Computed values

When the recoil ejection of CH3 from the surface of amorphous SiO2 with 4.1 Si-CH3 per nm² (COM kick to CH3 along the outward normal, E_recoil = 4.993 eV, 1 C-Si bond to slab, group's C at depth 0.82 Å from topmost atom, A_cell = 1.45 nm², T = 0 K, one run) is calculated with r2SCAN molecular dynamics (remark: a learned potential made the glass), the greatest atomic displacement in the substrate at the instant the recoiling CH3 escapes is 0.42 Å.

When the recoil ejection of SiH from the surface of Si(100)-(2×1), with one NH2 and one H on each dimer, and every NH2 on the same side of the row (single 9.659 eV recoil event, entire SiH fragment knocked perpendicularly away from the surface, initially held by 3 Si–Si bonds with its Si atom 2.28 Å lower than the highest atom, lateral cell area 1.18 nm², 0 K) is calculated with r2SCAN molecular dynamics, the greatest atomic displacement in the substrate at the instant the recoiling SiH escapes is 2.24 Å.